Computed values

When an O atom (bonded to 2 In and 1 Zn at 1.84 to 2.14 Å) in InGaZnO₄ (amorphous, low density, 5.53 g/cm³) (defect-free, quenched sample 3) is calculated with r2SCAN meta-GGA (remark: such values missed their lab check; a learned potential made the glass), the ¹⁷O quadrupole coupling constant (C_Q) is 4.97 MHz and the η (EFG) is 0.31.